Q: What does r2SCAN give for Rb2CaPuO6 in #225?
A: The electrons per atom (filled shells, O 2p) is 4.7 and the band centre from the valence band top (filled shells, O 2p) is -1.72 eV.